Simulation summary

crystal	system	functional	remark	result
NH<sub>2</sub>- and NH-covered beta-phase Si<sub>3</sub>N<sub>4</sub>(0001) (6.0 and 6.0 per nm², respectively)	surface N atom (bonded to 2 H and 2 Si; donating 2 H bonds to N; 1.4 Å below the adsorbate-free surface's top heavy atom) beside the adsorbed product of the step N-WCl4* + N2H4 → N-WCl3(NHNH2)* + HCl (earlier: WCl5 binds at N-H and loses Cl as HCl), coverage 0.67 per nm²	HSE06 ΔSCF on r²SCAN+rVV10 geometries	its lab check passed, but had no case like this; the product may have lower forms	N 1s BE (vs. E<sub>vac</sub> of the adsorbate-free surface, one-point calibration to experiment) 402.92 eV; N 1s CLS relative to the substrate component 2.48 eV
gas-phase dissociative ionization e⁻ + GaMe3(thf) → GaMe3⁺ + THF + 2 e⁻	thf: tetrahydrofuran	B2GP-PLYP-D3(BJ)//ωB97X-D3(BJ)	not checked against measurements	E<sub>th</sub> (thermochemical, 0 K) 9.20 eV
12.5 cat% Y-doped t-HfO<sub>2</sub> (P42/nmc) with charge-compensating vacancies on 3.12% of the oxygen sites and dopants filling, one after another, neighboring cation layers normal to the polar-phase b axis	stress-free, Hf28Y4O62 cell	r²SCAN	not checked against measurements; the tetragonal cell is distorted, and is tetragonal only on average	tr(ε<sub>∞</sub>)/3 4.60
amorphous In-Ga-Zn oxide (In:Ga:Zn = 2:1:2)	O atom (bonded to 2 In and 1 Ga; 3.30 Å from the defect) at an O vacancy with one H 2.3 Å away (charge -1; as H on metal; the missing O was bonded to 2 In and 1 Zn; the metals nearest to the vacant site are In at 1.6 Å, In at 1.8 Å, Zn at 2.3 Å, Zn at 2.8 Å and Zn at 3.3 Å)	r²SCAN	not checked against measurements; a learned potential made the glass; metals trap two of the electrons, and in HSE06 such forms are almost never as stable as charge +1; without the cell's charged background, about 0.2 eV higher per unit of positive charge; with the core hole its sign may differ	initial-state oxygen 1s core-electron binding energy minus its mean value in the film without defects 0.13 eV; initial-state O 1s core-level shift (CLS) from the same atom's binding energy in the pristine structure -0.28 eV
initially clean Rh(100) after adsorption of 3.5 Cl atoms per nm²	removal of one surface atom as RhCl3(g), 1.15 nm² cell	RPBE//r²SCAN+rVV10	not checked against measurements; an upper bound	ΔE<sub>removal</sub> at the most favorable site found, with any ligands drawn from the surface 5.42 eV
bond scission in adsorbed CH<sub>3</sub>CH<sub>2</sub>CH<sub>2</sub> yielding CH<sub>3</sub>CHCH<sub>2</sub>* + H* on the Si/Ti-terminated (131) plane of the C54 polymorph of TiSi<sub>2</sub> (Miller indices for a < b < c)	-	r²SCAN+rVV10//rev-vdW-DF2	the same calculation in rev-vdW-DF2 missed its lab check	energy barrier for the surface reaction from the adsorbed initial state 0.78 eV
O-vacancy center near the interface of a nitrided SiO<sub>2</sub> gate dielectric on polar-oriented 4H-SiC	0.4 Å into the amorphous SiO2 from interface 1, the Si face, (0001), of 4H-SiC against nitrided SiO2, total charge 0, reaction: Si-Si + NH3 → Si-NH2 + H-Si	HSE06	one path at one site in one model; an end point may not be fully relaxed; may include a change elsewhere in the stack; the path dips below its start; not checked against measurements	initial-state energy relative to the isolated neutral site and gas-phase NH<sub>3</sub> 0.26 eV
ZrCp(NMe2)3 adsorbed on Si(100)-(2×1), with one F on each dimer atom	coverage 0.85 per nm², intact	r²SCAN+rVV10	not checked against measurements; at best metastable, as a reacted form is lower in r2SCAN+rVV10	adsorption energy, defined as E(adsorbate/surface) − E(surface) − E(free adsorbate) -1.51 eV
reaction of gaseous MoCl<sub>4</sub> with 8 SiH<sub>2</sub>I<sub>2</sub>(g) to give solid MoSi<sub>2</sub>, 4 SiI<sub>4</sub>(g), 2 SiCl<sub>2</sub>(g) and 8 H<sub>2</sub>(g)	-	RPBE//rev-vdW-DF2	this method missed its lab check, putting depositions too far uphill	electronic energy of reaction -0.35 eV; Gibbs free energy change at 200 °C for gaseous reactants and products each at 1 bar -2.61 eV; Gibbs free energy change at 300 °C for gaseous reactants and products each at 1 bar -3.02 eV; Gibbs free energy change at 400 °C for gaseous reactants and products each at 1 bar -3.44 eV
a-Ga-Zn-O (cation ratio Ga:Zn = 5:1)	O atom (bonded to 3 Ga; 3.18 Å from the defect) at an O vacancy (charge 0; the missing O was bonded to 2 Ga and 1 Zn; nearest metals Ga at 1.6 Å, Ga at 1.7 Å, Zn at 2.6 Å, Ga at 3.0 Å and Ga at 3.3 Å)	r²SCAN	not checked against measurements; a learned potential made the glass; with the core hole its sign may differ	initial-state oxygen 1s core-electron binding energy minus its mean value in the film without defects -0.34 eV; initial-state O 1s core-level shift (CLS) from the same atom's binding energy in the pristine structure -0.02 eV
fluorinated monoclinic HfO2(-111), with 18.3 F per nm²	C atom (bonded to 3 H and C; one of 2 alike) of intact adsorbed acetone, coverage 0.76 per nm²	r²SCAN ΔSCF on r²SCAN+rVV10 geometries	its lab check passed, but had no case like this; the surface is metastable, as it has a lower form; a bond of the surface opens	C 1s BE (vs. E<sub>vac</sub> of the adsorbate-free surface, one-point calibration to experiment) 291.66 eV
AlN(0001), with OH on three in four of the top Al atoms and H2O on the rest, after adsorbing 6.0 HF per nm²	1.00 nm² cell	r²SCAN+rVV10	a rebuilt layer, which a real surface needn't reach; the polar slab has an unscreened field; the starting surface has a lower form	vacuum level offset between the modified and unmodified surfaces (modified minus unmodified), referenced to the bulk-like region of the slab 1.28 eV
Zr(NEtMe)4 adsorbed on bare rutile SnO2(110)	coverage 0.58 per nm², intact	r²SCAN+rVV10	not checked against measurements; the gap nearly closes, so it's sensitive to the cell and method; depends on the slab's thickness; at best metastable, as a reacted form is lower in r2SCAN+rVV10	adsorption energy, defined as E(adsorbate/surface) − E(surface) − E(free adsorbate) -3.25 eV
4H-SiC	C–Ga complex (C<sub>i</sub>–Ga<sub>Si</sub>), 4H polytype, charge 0, spin 1/2, on the quasi-cubic site of Si, about Cs symmetry, nucleus: C with 3 Si at 1.85 to 1.86 Å and 1 Ga at 1.96 Å, 2.86 Å from the atom with the most spin, mean of 2 alike	r²SCAN on HSE06 geometries	in a test radical the isotropic part was over 25% off the all-electron value	carbon-13 contact hyperfine coupling 9.03 MHz; dipolar part of the ¹³C hyperfine interaction, (A∥ − A<sub>iso</sub>)/2 1.21 MHz
hydroxylated MgO(111) surface (13.1 bridging OH/nm²)	band of the O-H stretch of hydrogen-bonded OH bonded to three Mg (the lower in wavenumber of 2 such; one mode per cell) at the reacting site after the step O-H* + Hf(NMe2)4 → O-Hf(NMe2)3* + HNMe2, 0.9 nm² cell	PBEsol	not checked against measurements; the product may have lower forms; rough, from few k-points	in-plane IR intensity per cell (x + y) 520 km/mol
a-Ga-Zn-O (cation ratio Ga:Zn = 2:1)	O atom (bonded to 3 Ga; 2.65 Å from the defect) at interstitial H (charge -1; as H on metal; nearest metals Ga at 1.6 Å, Ga at 2.0 Å, Ga at 2.5 Å, Ga at 3.1 Å and Zn at 3.4 Å)	HSE06 on r²SCAN geometries	such values missed their lab check; a learned potential made the glass; usually not the lowest form at this charge	¹⁷O QCC (C_Q) 5.84 MHz